{"compound": "RbBa2TaO5", "space_group": "Immm", "system": "-1.6% biaxial strain in the (010) plane", "method": "evGW0@PBEsol", "calculated band gap [eV]": 5.01}
{"compound": "PdB", "space_group": "P-3m1, No. 164", "method": "r2SCAN meta-GGA", "elastic constant C33 [GPa]": 371.3, "elastic constant C44 [GPa]": 60.15, "Poisson's ratio (Hill average)": 0.330, "longitudinal speed of sound in a polycrystal [km/s]": 5.671, "transverse speed of sound in a polycrystal [km/s]": 2.855, "elastic Debye temperature [K]": 427.6}
{"compound": "Pt₂Ni₂Ti", "space_group": "C2/m, No. 12", "method": "EAM (force field)", "shear modulus (Hill average) [GPa]": 49.48, "Young's modulus (Hill average) [GPa]": 136.9, "highest zone-centre vibration of the computed cell [cm⁻¹]": 284.1, "energy of mixing from TiNi4 and TiPt4 in the I4/m structure [meV/atom]": -105.8, "Poisson's ratio (Hill average)": 0.383, "longitudinal speed of sound in a polycrystal [km/s]": 4.378}
{"compound": "antiperovskite AlTi₃C", "system": "+2.4% biaxial strain parallel to (001)", "method": "mBEEF", "volume [Å³/atom]": 14.8}